| Compound | Space group | System | Functional | Remark | Result |
|---|---|---|---|---|---|
| AgLa5O7S5Ti2 | Pnma, no. 62 | - | DFT-r2SCAN | - | energy above the convex hull 0.0 meV per atom; cohesive energy of the solid 6.31 eV atom⁻¹; volumetric mass density 5.42 g/cm^3 |
| Hf2TiGa | P4/mmm | - | DFT-r2SCAN | - | bulk resistivity times mean free path along the axis where the product is largest 17.5 ×10⁻¹⁶ Ω m² |
| Br6Li2Os | P-31m, no. 162 | - | r2SCAN+rVV10 | - | in-plane (ab) hole effective mass 7.3 m_e; hole mass parallel to the c-axis 16 m_e |
| Y2CrC2 | C2/m | - | DFT-r2SCAN | metallic, and in good metals electrons carry most of the heat | ratio of bulk to shear moduli (K/G) 1.62; longitudinal wave velocity 6.23 km/s; shear wave velocity 3.63 km/s; mean sound speed 4.02 km/s; Debye temperature (Θ_D) 472 K; minimum lattice thermal conductivity κ_min 1.2 W m⁻¹ K⁻¹ |
| F7K2Mg2Rb | I4/mmm, no. 139 | - | DFT-r2SCAN | - | conduction-band density-of-states effective mass 0.61 m_e; CB effective density of states at 300 K 1.2e+19 per cm³; energy separation between the two lowest conduction bands 1.68 eV; hole effective mass m_h* 9.0 m_e; hole DOS effective mass 10 m_e; effective valence band density of states (300 K) 8.2e+20 per cm³ |
| F2InV | R-3m, no. 166 | - | r2SCAN+U+rVV10 | - | V/N 18.4 Å³ per atom |
| F8HgLiZn2 | Cmmm, no. 65 | - | DFT-r2SCAN | - | VB1–VB2 splitting in the spin channel of the VBM 0.00 eV |
| ordered Rb0.5K0.5ZnP | P-3m1, no. 164 | - | r2SCAN + SOC | - | r²SCAN bandgap including SOC 1.22 eV |
| monoclinic barium iridate | C2/m, no. 12 | - | DFT-r2SCAN | - | unscreened plasma frequency 0.49 eV; rms band velocity at the Fermi level 0.64 ×10⁵ m/s; ρ_0λ product 149 ×10⁻¹⁶ Ω m²; minimum plasma frequency 0.35 eV; largest principal plasma frequency 0.63 eV; ρλ product along the best axis 83.4 ×10⁻¹⁶ Ω m² |
| Ti3AuO | Pm-3m | - | DFT-r2SCAN | - | V/N 13.9 Å³ per atom |
| Sb2Sc2YZr | I4mm, no. 107 | - | DFT-r2SCAN | - | unscreened Drude plasma energy 2.56 eV; lowest of the three principal unscreened plasma energies 1.67 eV; lowest plasmon excitation energy 15.43 eV; solar absorptance of an opaque sample 54 %; luminous transmittance T_lum for a 10 nm thin film 37 %; width of the hyperbolic region 0.00 eV |
| Co2Hf2Sc3 | C2/m, no. 12 | - | DFT-r2SCAN | metallic, and in good metals electrons carry most of the heat | ratio of bulk to shear moduli (K/G) 2.11; longitudinal wave velocity 4.34 km/s; shear wave velocity 2.34 km/s; mean sound speed 2.61 km/s; Debye temperature (Θ_D) 290 K; minimum lattice thermal conductivity κ_min 0.70 W m⁻¹ K⁻¹ |
| PaS6Sr2Tl3 | C2/m, no. 12 | - | r2SCAN+rVV10 | - | hole effective mass m_h* at 8° from the (001) normal 0.41 m_e; effective hole mass along a direction 8° from the a axis 1.0 m_e; hole effective mass along the b axis 1.1 m_e |
| CoTi3Sn2(PO4)6 | P1 | 119Sn Mössbauer spectrum | DFT-r2SCAN | - | site-averaged isomer shift δ_IS (CaSnO3 or SnO2 reference) 3.72 mm/s |
| LaPdSb2 | P4/nmm, no. 129 | - | r2SCAN+rVV10 | - | EFG V_zz (La) -2.25 ×10²¹ V/m²; EFG asymmetry parameter η at the La site 0.00; La quadrupolar coupling constant C_Q (absolute value) 11.2 MHz; highest nuclear quadrupole resonance frequency of lanthanum 2.41 MHz; EFG V_zz (Pd) 2.96 ×10²¹ V/m²; EFG asymmetry parameter η at the Pd site 0.00 |
| ClMoO4Yb | P-1, no. 2 | - | DFT-r2SCAN | - | bulk elastic modulus 66 GPa |